compound, system, method, remark, result
a-Al₂O₃ (7.2 OH/nm²), "reaction EtI → I* + C2H5* (EtI = iodoethane), slab cell with a surface area of 1.11 nm²", rev-vdW-DF2//r2SCAN+rVV10, not checked against measurements; one patch of a glass that a learned potential made; other bonds change too; the slab has a lower form, "ΔE, separated reactants → adsorbed products, annealed surface -0.14 eV"
reaction cyclo[CH(SiCl₂)CHCHCHCH]* → cyclo[CH(SiCl)CHCHCHCH]* + Cl* on Si-terminated CoSi₂(111), -, optB88-vdW//rev-vdW-DF2, not checked against measurements, "reaction energy E_rxn, non-interacting separate adsorbates 0.08 eV"
CHC(ads) → CH(ads) + C(ads) on Ir(111), -, rev-vdW-DF2, not checked against measurements, "reaction energy E_rxn, non-interacting separate adsorbates -0.72 eV"
a-Si₃N₄ with 4.3 NH₂/nm² and 4.3 NH/nm², "reaction N-H* + TiI4 → N-TiI3* + HI, slab cell with a surface area of 1.16 nm²", HSE06-D3(BJ)//r2SCAN+rVV10, not checked against measurements; its edge-sharing tetrahedra may be unusually reactive; one patch of a glass that a learned potential made; other bonds change too; the slab has a lower form, "ΔE, separated reactants → separated products -0.95 eV"
surface reaction SiHOC(CH₃)(CHC(CH₃)(O))_ads → acac_ads + SiH_ads on Mo(321), acac: acetylacetonate, optB88-vdW//rev-vdW-DF2, not checked against measurements, "reaction energy E_rxn, non-interacting separate adsorbates -0.65 eV"
reaction of adsorbed Ti(CH₃)Cl₃ with adsorbed AlH₂ to give adsorbed Ti(CH₃)Cl₂ and adsorbed AlH₂Cl on Al-terminated γ-TiAl(110), -, rev-vdW-DF2, this method puts whole depositions too far uphill; a bond is so stretched that an adsorbate may be little more than its pieces, "reaction energy E_rxn, non-interacting separate adsorbates 0.00 eV"
clean copper (111) surface, "reaction Ru(dmbd)(CO)3 → Ru(dmbd)(CO)2* + CO* (Ru(dmbd)(CO)3 = tricarbonyl(2,3-dimethylbutadiene)ruthenium) at a full inhibitor layer of butylphosphonic acid (bound by BuPO3H2 → PC4H10O3* + ½ H2; 5.4 per nm²), less one molecule per cell,, slab cell with a surface area of 1.48 nm²", optB88-vdW//r2SCAN+rVV10, "not checked against measurements; the inhibitors move aside, over an unknown barrier; the reference layer relaxed to a lower form", adsorbed-product state energy with respect to the isolated reactants 1.37 eV
reaction HI* + O* → OH* + I* on Al-terminated θ-CuAl2(001), -, r2SCAN+rVV10//rev-vdW-DF2, not checked against measurements, "reaction energy E_rxn, non-interacting separate adsorbates -1.10 eV"